DFT results

According to r²SCAN, trigonal Ti2NbC2N (P3m1) (constrained to the HfTi2C2N lattice) has an avg. NN distance r_NN of 2.178 Å and an average Nb-site bond length (6 nearest neighbors) of 2.224 Å.
According to r²SCAN, orthorhombic AlCd4 (Immm) (constrained to the Mg4Al lattice) has an avg. NN distance r_NN of 3.048 Å and an average Cd-site bond length (12 nearest neighbors) of 3.103 Å.
At the r²SCAN level, orthorhombic CuSrO2 (-3% (010) biaxial strain, out-of-plane dimension fixed) shows an avg. NN distance r_NN of 2.031 Å, a shortest O nearest-neighbour distance of 1.885 Å and a largest O–ligand distance in the first coordination shell of 1.909 Å.
At the PBEsol level, monoclinic SnAgAu2 (Pm) (constrained to the Au2InSn lattice) shows an avg. NN distance r_NN of 2.779 Å and an average Ag-site bond length (7 nearest neighbors) of 2.926 Å.
According to r²SCAN, orthorhombic W2N (Pnnm) (constrained to the Nb2N lattice) has an avg. NN distance r_NN of 2.033 Å and an average W-site bond length (3 nearest neighbors) of 2.181 Å.
According to rVV10, hexagonal GaTlSSe (P63mc) (+3.6% (0001) biaxial strain, out-of-plane dimension fixed) has an avg. NN distance r_NN of 2.619 Å, a shortest Tl nearest-neighbour distance of 2.715 Å and a largest Tl–ligand distance in the first coordination shell of 2.751 Å.
At the HSE06 level, monoclinic ordered PbZr0.5Ti0.5O3 (Cm) (-4.5% (010) biaxial strain, out-of-plane dimension fixed) shows an avg. NN distance r_NN of 1.979 Å, a shortest Ti nearest-neighbour distance of 1.823 Å and a largest Ti–ligand distance in the first coordination shell of 1.852 Å.
At the HSE06 level, rhombohedral SrCO3 (R3m) (+1.5% [0001] uniaxial strain, lateral dimensions fixed) shows an avg. NN distance r_NN of 1.540 Å, a shortest Sr nearest-neighbour distance of 2.562 Å and a largest Sr–ligand distance in the first coordination shell of 2.759 Å.
At the r²SCAN level, tetragonal CdCs2Cl3I (I4mm) (constrained to the Cs2PbCl3I lattice) shows an avg. NN distance r_NN of 2.972 Å and an average Cd-site bond length (5 nearest neighbors) of 2.770 Å.
At the r²SCAN level, tetragonal Au2CaSi2 (I4/mmm) (constrained to the CaAu2Ge2 lattice) shows an avg. NN distance r_NN of 2.679 Å and an average Si-site bond length (5 nearest neighbors) of 2.576 Å.
According to r²SCAN, tetragonal InTa3 (P4/mmm) (+2.4% [001] uniaxial strain, lateral dimensions fixed) has an avg. NN distance r_NN of 2.882 Å, a shortest In nearest-neighbour distance of 3.010 Å and a largest In–ligand distance in the first coordination shell of 3.432 Å.
At the r²SCAN level, rhombohedral Ga7P6Sb (R3m) (constrained to the In7P6Sb lattice) shows an avg. NN distance r_NN of 2.550 Å and an average Ga-site bond length (4 nearest neighbors) of 2.600 Å.
According to r²SCAN, tetragonal TaSb2 (P4/nmm) (constrained to the HfSb2 lattice) has an avg. NN distance r_NN of 3.004 Å and an average Ta-site bond length (9 nearest neighbors) of 3.060 Å.
At the HSE06 level, trigonal RhAgK2H6 (P-3m1) (constrained to the Rb2AgRhH6 lattice) shows an avg. NN distance r_NN of 1.959 Å and an average K-site bond length (9 nearest neighbors) of 2.977 Å.
At the r²SCAN level, tetragonal MoLaNAs (P4/nmm) (constrained to the LaRuNAs lattice) shows an avg. NN distance r_NN of 2.093 Å and an average Mo-site bond length (4 nearest neighbors) of 2.463 Å.
At the r²SCAN level, cubic ordered In0.25Ga0.75P (P-43m) (constrained to the InGa3As4 lattice) shows an avg. NN distance r_NN of 2.488 Å and an average P-site bond length (4 nearest neighbors) of 2.504 Å.
According to HSE06, trigonal ordered Cd0.5Hg0.25Zn0.25Te (P3m1) (strained +6.75% in shear between [0001] and [11-20]) has an avg. NN distance r_NN of 2.768 Å, a shortest Cd nearest-neighbour distance of 2.809 Å and a largest Cd–ligand distance in the first coordination shell of 2.849 Å.
At the r²SCAN level, hexagonal CuNi2Ru (P-6m2) (-2.25% [1-100] uniaxial strain, lateral dimensions fixed) shows an avg. NN distance r_NN of 2.495 Å, a shortest Ru nearest-neighbour distance of 2.515 Å and a largest Ru–ligand distance in the first coordination shell of 2.576 Å.
At the r²SCAN level, Zr4CN (I-4m2) (on the lattice of Ti4CN) shows an avg. NN distance r_NN of 2.091 Å and an average Zr-site bond length (3 nearest neighbors) of 2.117 Å.
According to r²SCAN, monoclinic NiAs2 (C2/c) (constrained to the PdAs2 lattice) has an avg. NN distance r_NN of 2.404 Å and an average Ni-site bond length (4 nearest neighbors) of 2.417 Å.
At the r²SCAN level, rhombohedral ordered AlP0.5As0.5 (R3m) (constrained to the Ga2PAs lattice) shows an avg. NN distance r_NN of 2.386 Å and an average Al-site bond length (4 nearest neighbors) of 2.407 Å.
At the r²SCAN+rVV10 level, rhombohedral MoS2 (R3m) (constrained to the MoSe2 lattice) shows an avg. NN distance r_NN of 2.440 Å and an average S-site bond length (3 nearest neighbors) of 2.440 Å.
At the r²SCAN level, hexagonal CdMg2BN3 (P63/mmc) (constrained to the Mg2ZnBN3 lattice) shows an avg. NN distance r_NN of 1.739 Å and an average Cd-site bond length (3 nearest neighbors) of 1.988 Å.
According to r²SCAN+rVV10, trigonal Al3GaN3As (P3m1) (constrained to the GaAl3N3Sb lattice) has an avg. NN distance r_NN of 1.985 Å and an average As-site bond length (7 nearest neighbors) of 3.018 Å.